DFT results

formula	symmetry	system	theory	result
CoFe2	No. 12	start: PBEsol	G0W0 from PBEsol	inelastic lifetime τ of 2 eV electrons from PBEsol-based G0W0 3.5 fs; PBEsol+G₀W₀ inelastic mean free path (IMFP) of 2 eV electrons 1.2 nm; τh at 2 eV (G₀W₀, PBEsol starting point) 5.3 fs; hole inelastic mean free path at 2 eV (G0W0 on top of PBEsol) 0.8 nm; PBEsol+G₀W₀ inelastic mean free path (IMFP) of 5 eV electrons 1.1 nm; majority-to-minority electron IMFP ratio λ↑/λ↓ at 2 eV from G₀W₀ with a PBEsol starting point 28.0
Mn3CoNi2	P-3m1	-	G0W0 from PBEsol	inelastic lifetime τ of 2 eV electrons from PBEsol-based G0W0 4.2 fs; PBEsol+G₀W₀ inelastic mean free path (IMFP) of 2 eV electrons 1.4 nm; PBEsol+G₀W₀ inelastic mean free path (IMFP) of 5 eV electrons 0.9 nm; τh at 2 eV (G₀W₀, PBEsol starting point) 4.6 fs; hole inelastic mean free path at 2 eV (G0W0 on top of PBEsol) 0.7 nm; majority-to-minority electron IMFP ratio λ↑/λ↓ at 2 eV from G₀W₀ with a PBEsol starting point 15.9